Calculated properties

Q: What does BEEF-vdW give for Al3BN2P2 [P-4m2]?
A: The V/N is 13.1 Å^3/atom.

Task: estimate the r2SCAN result for Ga4P3As [P3m1] ((11-20) in-plane biaxial strain of -0.5%).
Answer: lowest ω_opt(Γ) (< 0 if imaginary) 58.65 cm^-1, average ε_∞ 9.545 and long-wavelength refractive index n_∞ averaged over polarisation directions 3.090

Q: What does r2SCAN give for MgHgSe2 [I-42d] (-1% uniaxial strain parallel to [001])?
A: The calculated band gap is 1.19 eV.

Q: What does HSE06 give for HfAuGa [F-43m] ((001) biaxial strain, ε_∥ = +3%, ε_⊥ = 0)?
A: The calculated E_g^dir is 1.164 eV.

Q: What does HSEsol give for Ir2PdZn3 [P4/mmm]?
A: The V/N is 13.4 Å^3/atom.

Task: estimate the MACE-MPA-0 (machine-learned potential) result for Y4AgGa [P4/mmm].
Answer: ΔE_f -0.30 eV atom⁻¹

Task: estimate the r2SCAN result for NbRu3 [R-3m].
Answer: DOS near E_F (about ±0.4 eV) 1.070 states/eV per atom

Q: What does optPBE-vdW give for O1-NiO2 [P-3m1] (+0.75% uniaxial strain parallel to [1-100])?
A: The strain-induced change in total energy is 0.477 meV atom⁻¹ and the axial stress under uniaxial loading (tensile positive) is 2.182 GPa.